formula  space group  case  functional  remark  result
GeBi2Se4  R-3m  -  r²SCAN+rVV10  -  mean atomic volume 27.0 A^3/atom
hexagonal YHfAl6  P-6m2  -  PBEsol  -  formation enthalpy -0.37 eV per atom
rhombohedral Cd6MgSe3Te4  R3m  -  SevenNet-l3i5+D3(BJ) (machine-learned potential)  -  mean atomic volume 31.7 A^3/atom
rhombohedral Zn2SeTe  R-3m  at the lattice parameters of Sn2SeTe  LDA  -  density of electronic states g(E) within roughly 0.2 eV on either side of the Fermi level 0.858 states/eV per atom
tetragonal CsMgSb  P4/nmm  -  PET-OMat-S+D3(BJ) (machine-learned potential)  -  incompressibility 21 GPa
cubic Hf3Sb  Pm-3n  -  PBEsol  -  density of electronic states g(E) within roughly 0.2 eV on either side of the Fermi level 1.159 states/eV per atom
orthorhombic SrZrF6  Cmme  at the lattice parameters of BaZrF6  r²SCAN  -  ε_s 14.9
tetragonal CaGaAlS4  P4/nbm  -  LAK  doubtful: it includes the strain energy of another functional's geometry  formation enthalpy -1.49 eV per atom
trigonal ZrWS2Te2  P3m1  under 6 GPa pressure  HSE06  -  calculated band gap E_g 0.00 eV
orthorhombic La3SnN  Imm2  -  PBEsol  without LO-TO splitting  ω_max(Γ) 430 cm^-1
orthorhombic Ba2CuAgGe6  Amm2  -  PET-MAD-S 1.6 (machine-learned potential)  -  incompressibility 62 GPa
monoclinic SnSiGe4N8  Pm  -  PBEsol  -  incompressibility 139 GPa